Simulation summary

CaMnSi (P4/nmm, No. 129); r2SCAN+rVV10; ρ_calc 3.32 g/cm3; E_compound − E_competing phases -71 meV/atom; cohesive energy (E_coh) 4.03 eV per atom
TaWB₂ (Amm2, No. 38); r2SCAN meta-GGA; ρ_calc 14.91 g/cm3; E_compound − E_competing phases -15 meV/atom; cohesive energy (E_coh) 7.72 eV per atom; density of states at the Fermi level 0.33 per eV per atom